1. Si(100)-(2×1), with one H on each dimer atom, ordered monolayer of the alkene C14H28 (Si-H* + R-CH=CH2 → Si-CH2CH2R*, R = dodecyl), 3.38 molecules per nm², 2 per cell: rev-vdW-DF2 (remark: this kind of calculation missed its lab check) monolayer thickness (top atom of the uncoated surface to top atom of the molecules, excluding H) 10.8 Å
2. clean Mo(110), ordered monolayer of the phosphonic acid C8H19O3P (R-PO(OH)2 → RPO3* + H2, R = octyl), coverage 4.09 molecules nm⁻², 2 per surface cell: rev-vdW-DF2 (remark: this kind of calculation missed its lab check) monolayer thickness (top atom of the uncoated surface to top atom of the molecules, excluding H) 10.6 Å
3. bare anatase TiO2(101), ordered monolayer of the amine C6H7N (R-NH2 → RNH2*, R = phenyl), 5.17 molecules per nm², 2 per cell: rev-vdW-DF2 (remark: this kind of calculation missed its lab check) monolayer thickness (top atom of the uncoated surface to top atom of the molecules, excluding H) 5.1 Å
4. bare α-Al2O3(0001), ordered monolayer of the carboxylic acid C13H10O2 (R-COOH → RCOO* + H*, R = biphenyl-4-yl, H* on a surface anion), 3.41 molecules per nm², 2 per cell: rev-vdW-DF2 (remark: this kind of calculation missed its lab check) monolayer thickness (top atom of the uncoated surface to top atom of the molecules, excluding H) 9.9 Å
5. clean TiN(100), ordered monolayer of the phosphonic acid C6H7O3P (R-PO(OH)2 → RPO3H* + ½ H2, R = phenyl), coverage 4.48 molecules nm⁻², 2 per surface cell: rev-vdW-DF2 (remark: this kind of calculation missed its lab check) monolayer thickness (top atom of the uncoated surface to top atom of the molecules, excluding H) 6.8 Å
6. clean Ru(0001), ordered monolayer of the amine C12H27N (R-NH2 → RNH2*, R = dodecyl), coverage 5.29 molecules nm⁻², 1 per surface cell: rev-vdW-DF2 (remark: this kind of calculation missed its lab check) monolayer thickness (top atom of the uncoated surface to top atom of the molecules, excluding H) 17.3 Å
7. clean Ag(111), ordered monolayer of the thiol C18H38S (R-SH → RS* + ½ H2, R = octadecyl), coverage 5.56 molecules nm⁻², 2 per surface cell: rev-vdW-DF2 (remark: this kind of calculation missed its lab check; without the metal adatoms that real thiolates bind) monolayer thickness (top atom of the uncoated surface to top atom of the molecules, excluding H) 24.2 Å
8. H–Ge(100)-2×1 (two H per dimer, one on each Ge), ordered monolayer of the alkyne C12H5F17 (Ge-H* + R-C≡CH → Ge-CH=CHR*, R = 1H,1H,2H,2H-perfluorodecyl), coverage 3.13 molecules nm⁻², 2 per surface cell: rev-vdW-DF2 (remark: this kind of calculation missed its lab check) monolayer thickness (top atom of the uncoated surface to top atom of the molecules, excluding H) 13.5 Å